monoclinic K3Lu3S2Se4 (#12)
functional: CAM-B3LYP
theoretical band gap: 5.92 eV

orthorhombic Br2O4Sr (#68), lattice parameters set to SrO4Cl2 values
functional: N12-SX
theoretical band gap: 3.40 eV

rhombohedral O9Se4 (#148), -2% isotropic strain within the (0001) plane
functional: rVV10
theoretical band gap: 1.33 eV

tetragonal Ti2W (#139), +3% isotropic strain within the (001) plane
functional: r²SCAN
theoretical band gap: 0.00 eV

monoclinic Ba5P2Sb2 (#9)
functional: DD-RSH-CAM
theoretical band gap: 1.26 eV

tetragonal ordered Ge0.25Si0.75 (#115), +1.6% [100] uniaxial strain
functional: r²SCANh
theoretical band gap: 0.98 eV

In3GaAlP5 (Cm)
functional: PBE0
theoretical band gap: 2.63 eV

monoclinic CaO8P2Zr (#12), lattice parameters set to SrZrP2O8 values
functional: PBEsol
theoretical band gap: 3.78 eV